First-principles data

Y monomer on Rh(110) by transition-state theory on PBEsol (remark: the same calculation in r2SCAN+rVV10 missed its lab check on barriers; only a scale, as the barrier is under 3 kT) → jump rate per path along the easiest diffusion direction at 250 °C 1.3e+11 s⁻¹, jump rate per path along the easiest diffusion direction at 400 °C 2.1e+11 s⁻¹
pristine cobalt (0001) substrate, F atom (bonded to 3 Co of the surface) of adsorbed atomic F, areal coverage of 1.19 per square nanometer by r2SCAN on r2SCAN+rVV10 geometries → F Bader charge (ground state) -0.70 e, final-state partial charge on F from Bader analysis, including the charge of the core hole -0.06 e, Bader electron gain ΔN of the adsorbate in response to core ionization (overestimates the transferred charge) 0.36